baddeleyite-type HfO2, tellurium-on-oxygen substitution (Te_O), oxygen site having 3 hafnium neighbours, mean distance 2.08 Å, excess of spin-up over spin-down worth 0 μB at charge +2 and 1 μB at charge +1; DD-r2SCAN (remark: it has rearranged away from the named sites; a lower electronic state was found; one charge is never the lowest (negative U); such values missed their lab check); E_rel (q = +2, from the q = +1 geometry) 1.72 eV; dimensionless Huang–Rhys coupling constant S for the defect relaxing in charge state +2 from its charge +1 geometry 69; ħω_eff, charge state q = +2, along the +2/+1 configuration coordinate 22 meV; E_rel (q = +1, from the q = +2 geometry) 1.86 eV; dimensionless Huang–Rhys coupling constant S for the defect relaxing in charge state +1 from its charge +2 geometry 88; ħω_eff, charge state q = +1, along the +2/+1 configuration coordinate 19 meV
α-quartz SiO2, niobium-on-silicon substitution (Nb_Si), total magnetization (μB): 0 for q = +1, 1 for q = 0; DD-r2SCAN (remark: such values missed their lab check); E_rel (q = +1, from the q = 0 geometry) 1.60 eV; dimensionless Huang–Rhys coupling constant S for the defect relaxing in charge state +1 from its charge 0 geometry 42; ħω_eff, charge state q = +1, along the +1/0 configuration coordinate 33 meV; E_rel (q = 0, from the q = +1 geometry) 1.46 eV; dimensionless Huang–Rhys coupling constant S for the defect relaxing in charge state 0 from its charge +1 geometry 36; ħω_eff, charge state q = 0, along the +1/0 configuration coordinate 34 meV
Si, substitutional selenium paired with substitutional selenium (Se_Si–Se_Si), total magnetization (μB): 1 for q = +1, 0 for q = 0; DD-r2SCAN (remark: such values missed their lab check); E_rel (q = +1, from the q = 0 geometry) 0.02 eV; dimensionless Huang–Rhys coupling constant S for the defect relaxing in charge state +1 from its charge 0 geometry 0.68; ħω_eff, charge state q = +1, along the +1/0 configuration coordinate 24 meV; E_rel (q = 0, from the q = +1 geometry) 0.02 eV; dimensionless Huang–Rhys coupling constant S for the defect relaxing in charge state 0 from its charge +1 geometry 0.66; ħω_eff, charge state q = 0, along the +1/0 configuration coordinate 24 meV